| Compound | Symmetry | Case | Theory | Result | experiment |
|---|---|---|---|---|---|
| CaNi4Pt4Al4 | I4/mmm | - | DFT (PBE) | ρ_calc 9.95 g/cm³; E_coh per atom 5.00 eV/atom; density of states at the Fermi energy 0.50 per eV per atom | - |
| Pb2MnTe2I2 | R-3m | - | r2SCAN+rVV10 | ρ_calc 6.77 g/cm³; E_coh per atom 3.09 eV/atom | - |
| ThTe (thorium monotelluride) | P-6m2 | - | DFT (r2SCAN) | ρ_calc 9.35 g/cm³; E_coh per atom 5.34 eV/atom; density of states at the Fermi energy 0.31 per eV per atom | ThTe (CsCl type, Pm-3m): density 10.63 g/cm³ (X-ray density) |
| ErNi4Hg | F-43m | - | DFT (PBE) | ρ_calc 11.60 g/cm³; density of states at the Fermi energy 0.71 per eV per atom | - |
| Cs2TiBi2 | Ibam | - | DFT (PBE) | ρ_calc 5.04 g/cm³; energy relative to competing phases -5 meV per atom; E_coh per atom 2.68 eV/atom | - |
| YAu4In | F-43m | - | DFT (PBE) | ρ_calc 13.24 g/cm³; energy relative to competing phases 113 meV per atom; E_coh per atom 3.56 eV/atom; density of states at the Fermi energy 0.15 per eV per atom | - |
| VWO4 | Cmmm | - | r2SCAN+U | ρ_calc 7.57 g/cm³ | - |
| URhSn | P-62m | - | DFT (r2SCAN) | ρ_calc 11.89 g/cm³; energy relative to competing phases -77 meV per atom; E_coh per atom 5.37 eV/atom; density of states at the Fermi energy 0.83 per eV per atom | - |
| Na2Co5O10 | P-1 | - | r2SCAN+U | ρ_calc 4.38 g/cm³; energy relative to competing phases 30 meV per atom | - |
| AgTaO3 | R-3 | - | DFT (PBEsol) | ρ_calc 8.39 g/cm³ | AgTaO3 (perovskite type): density 9.244 g/cm³ (X-ray cell volume) |
| TlSrCl3 | Pnma | - | r2SCAN+rVV10 | ρ_calc 4.25 g/cm³; energy relative to competing phases 50 meV per atom; E_coh per atom 3.85 eV/atom | - |
| rutile manganese dioxide | - | - | r2SCAN+rVV10 | ρ_calc 5.29 g/cm³; E_coh per atom 5.13 eV/atom | density 5.026 g/cm³ (rutile), cohesive energy 4.4716 eV per atom (tetragonal, 0 K) |
| Ti5SnS4 | P-6m2 | no spin | DFT (PBE) | ρ_calc 5.08 g/cm³; E_coh per atom 5.43 eV/atom; density of states at the Fermi energy 0.40 per eV per atom | - |
| ThOs2B2 | Fddd | spin polarization neglected | DFT (r2SCAN) | ρ_calc 13.89 g/cm³; E_coh per atom 7.49 eV/atom; density of states at the Fermi energy 0.27 per eV per atom | - |
| KIr4O8 | I4/m | - | DFT (PBEsol) | ρ_calc 9.70 g/cm³; density of states at the Fermi energy 0.84 per eV per atom | - |
| Ba2ThTe4 | Cmmm | - | r2SCAN+rVV10 | ρ_calc 5.18 g/cm³; energy relative to competing phases 70 meV per atom; E_coh per atom 4.74 eV/atom | - |